DFT results

We ran DFT-PBEsol on an atomically thin sheet of BiP2V3C6 (remark: doubtful: the cell and its end members may not have kept one structure) and found that its energy of mixing from BiVC2 and PVC2 as such sheets is -80.35 meV/atom.